Calculated properties

[r2SCAN] Ag2FeGeSe4 (space group No. 31): volume = 24.8 Å³ per atom